* PbMg3TeSSe2 in Cm: MACE-MPA-0 (machine-learned potential) lowest optical phonon at the zone centre (negative if imaginary) 51.42 cm⁻¹
* ordered K$_{0.75}$Na$_{0.25}$Cl in Cmmm, orthorhombic: evGW0@r2SCAN theoretical smallest direct gap 8.455 eV